monoclinic zirconium oxide, Y dopant on a Zr site adjacent to H in an interstitial position, charge -1, spin 1/2, about C1 symmetry, nucleus: Zr with 7 O at 2.05 to 2.29 Å, 5.7 Å from the atom with the most spin; r2SCAN on HSE06 geometries (remark: not checked against measurements; this charge is never the stable one); quadrupole coupling eQVzz/h of ⁹¹Zr: -25.2 MHz